## CaPd5 (P6/mmm)
WC+SOC results
computed band gap Eg: 0.00 eV

## Zr2AlN (R-3m)
LDA results
E_f: -1.28 eV per atom

## GaAlAsSb (Pmc2_1)
LDA results
min. optical phonon freq. at Γ (imag. as negative): 45.85 cm-1

## In4BN4Sb (R3m), under an applied pressure of 3 GPa
HSE06 results
remark: doubtful
density of states within about 0.2 eV of the Fermi energy: 0.079 states/eV per atom